DFT results

According to r²SCAN, hexagonal CrSn2 (space group P6222, #180) ((0001) plane strained biaxially by +1.5%, remaining dimensions unchanged) has a density of states within about 0.2 eV of the Fermi energy of 0.574 states/eV per atom, a DOS spin polarization near E_F of 0.13 % and a maximum local spin moment of 3.969 Bohr magnetons.
At the GGA-PBEsol level, orthorhombic V3SiO (space group Cmcm, #63) shows a density of states within about 0.2 eV of the Fermi energy of 0.657 states/eV per atom.
At the r²SCAN level, monoclinic MnCoPd2 (space group C2/m, #12) (in the MnCoNi2 lattice) shows a density of states within about 0.2 eV of the Fermi energy of 0.699 states/eV per atom, an average band velocity magnitude at E_F of 3.834 10⁵ m/s, a DOS spin polarization near E_F of -17.07 % and a maximum local spin moment of 3.441 Bohr magnetons.
At the GGA-PBEsol level, tetragonal NbRu5Al4 (space group P4/mmm, #123) shows a density of states within about 0.2 eV of the Fermi energy of 0.624 states/eV per atom.
According to r²SCAN, NiAs-type zirconium monotelluride has a density of states within about 0.2 eV of the Fermi energy of 0.384 states/eV per atom.
At the AM05 level, Pb2CGe (space group R3m) (+1.5% uniaxial strain along [0001]) shows a density of states within about 0.2 eV of the Fermi energy of 0.263 states/eV per atom and an average band velocity magnitude at E_F of 5.662 10⁵ m/s.
At the GGA-PBEsol level, monoclinic AuSn4InSb4 (space group P2, #3) (-1% axial strain in the [001] direction) (remark: doubtful) shows a density of states within about 0.2 eV of the Fermi energy of 0.491 states/eV per atom.
According to vdW-DF2, 3R-Nb2CS2 (uniaxial strain ∥ [11-20]: +1.6%, transverse dimensions constant) has a density of states within about 0.2 eV of the Fermi energy of 0.347 states/eV per atom.